Computed values

Crystal & Space group & Case & Method & Result & experimental value \\
\hline
CaPtCuGa2 & P4/nmm & - & r2SCAN+SOC & N(E) within ~0.2 eV of EF 0.369 states/eV per atom & - \\
Ti3Sn & Cmcm & (010) surface, 5.2 Å film & PBEsol+DMFT & largest local d moment surviving at long times in the paramagnet 0.736 μ_B; largest instantaneous d-shell magnetic moment 1.808 μ_B; quasiparticle mass renormalization 1.522 & - \\
FeCo4Ga3 & R-3m, rhombohedral & Ni at the Co position (Ni_Co) (8-fold site), on 1 of 16 sublattice sites & DFT (r2SCAN) & lattice parameter along the a axis 4.021 Å; c-axis lattice parameter 19.88 Å; mean dopant-site bond length (CN = 8) 2.480 Å; relative change in volume per atom 0.343 % & - \\
TiAl7 & C2/m & - & hybrid DFT (HSE06) & N(E) within ~0.4 eV of EF 0.403 states/eV per atom & - \\
LaYCo2 & Amm2, orthorhombic & - & PET-OMat-S (machine-learned potential) & average volume per atom 22 Å3/atom & - \\
Th2Al2C3 & Pnnm & Ba substituting for Th, 1 in 8 & r2SCAN+SOC & N(E) within ~0.4 eV of EF 0.287 states/eV per atom & - \\
CdZn4Se4Te & R3m, rhombohedral & - & PET-MAD-S 1.6 (machine-learned potential) & B0 54 GPa & - \\
YOBr (yttrium oxybromide) & P4/nmm, tetragonal & - & hybrid DFT (HSE06) & median photon energy of the optical transitions 9.432 eV & - \\
YHfN2(11-20) & R-3m, rhombohedral & 4.9 Å thick layer & MVS & workfunction 2.7 eV & - \\
CoPtCu(100) & I4mm, tetragonal & 6.7 Å thick layer & DFT (PBEsol) & total magnetic moment per atom 0.7 μ_B/atom & - \\
SiTe (silicon monotelluride) & P-3m1, trigonal & 2D slab, 4-layer stack & hybrid DFT (HSE06) & calculated bandgap 0.0 eV & bulk SiTe (amorphous): optical gap 1.24 eV (mobility edge to mobility edge transition, pump-probe reflectivity) \\
ScPtPdIn(110) & F-43m, cubic & 6.9 Å thick layer & hybrid DFT (HSE06) & N(E) within ~0.2 eV of EF 0.393 states/eV per atom & - \\